DFT results

At the r2SCAN molecular dynamics level, the recoil ejection of H from the surface of rearranged form of amorphous HfO2 with F, then modified (added HF: 0.8 per nm²) (7.959 eV primary knock-on atom H, 2.64 Å deeper than the outermost atom, 1 H–O bond to the slab, directed along the normal toward vacuum, 1.19 nm² cell, 0 K, one simulation) (remark: a learned potential made the glass) shows a mag. moment on the H (atomic spheres, 16.8 fs) of 0.21 Bohr magnetons, a mag. moment on the H (atomic spheres, 23.24 fs) of 0.33 Bohr magnetons and a mag. moment on the H (atomic spheres, 29.98 fs) of 0.38 Bohr magnetons.